First-principles data

B2O3 (space group #8) by DFT-HSE06 -> theoretical least direct gap 8.32 eV, density 1.52 g/cm³, energy above competing phases -1940 meV/atom [observed: B2O3 (amorphous): density = 1812 kg/m³ (298 K)]
O4SSn (space group #11) by r2SCAN+rVV10 -> theoretical least direct gap 4.61 eV
CuGdLaO6Ti (space group #11) by r2SCAN+U -> theoretical least direct gap 2.19 eV
As6Mg3SeSi3Zn (space group #146) by r2SCANh -> theoretical band gap 2.51 eV
In3S4 (space group R-3m), (0001) surface by DFT-r2SCAN -> surface energy 0.03 J/m²
Al5HfSiZr (space group #25) by DFT-r2SCAN -> density 5.37 g/cm³, energy above competing phases 16 meV/atom, cohesive energy 4.80 eV/atom, states at Fermi level 0.19 per eV per atom
pyrite-type SnO2 (space group Pa-3), (201) surface by DFT-r2SCAN -> surface energy 1.49 J/m²
brownmillerite Al2Ca2O5, (310) face by DFT-r2SCAN (remark: may be polar) -> surface energy 1.64 J/m²
Ba3FGaHN3 (space group #2) by Meep, on r2SCAN with the gap of HSE06 -> wire-grid extinction ratio at 193 nm 36.6 dB, wire-grid transmittance at 193 nm 29 %
HgWSe2 (space group P-6m2), temperature: 300 by Boltzmann equation in r2SCAN+rVV10 -> mean width of the phonons, as a share of their frequency, at 300 K by the Boltzmann equation in r2SCAN 14.31 %
Si4N5 (space group C2/m) by DFT-r2SCAN -> volume 12.7 Å³ per atom
O10SbV3 (space group #85), (102) face by r2SCAN+rVV10 -> surface energy 0.61 J/m²
Zn4In15GaO4N16 (space group P1) by r2SCAN+rVV10 -> shear modulus 51 GPa, Young's modulus 138 GPa
CrNbO6Ti (space group #113) by DFT-r2SCAN -> volume 10.7 Å³ per atom
AgTe2 (space group #164), (01-11) face by r2SCAN+rVV10 -> work function 4.57 eV
AsKZn (space group #194) by DFT-HSE06 -> theoretical band gap 1.24 eV